Calculations on an O atom (bonded to 2 In and 1 Ga; to 2 In, 1 Ga and 1 Zn without the defect; 3.15 Å from the defect) at an O vacancy (charge 0; the missing O was bonded to 2 Ga and 1 Zn; nearest metals Ga at 1.4 Å, Ga at 1.5 Å, Zn at 2.8 Å, In at 2.9 Å and In at 3.4 Å) in amorphous InGaZnO4 with r²SCAN (remark: such values missed their lab check; a learned potential made the glass; includes a lasting rearrangement of the glass) yield a quadrupole coupling C_Q of ¹⁷O of 5.25 MHz and a field-gradient asymmetry η of 0.70.